GaCrMo$_2$O$_8$ (space group Cm) was studied in r²SCAN+U, where its average volume per atom equals 12.3 Å³/atom.